## single HCl molecule on suspended graphene with one H-terminated nanopore (ten atoms of two adjacent rings missing, one H on each of 8 rim atoms)
RPBE-D3(0) on r2SCAN+rVV10 geometries results
remark: r2SCAN+rVV10 missed its lab check on the few such cases measured
physisorption energy E_phys (negative if exothermic): -0.324 eV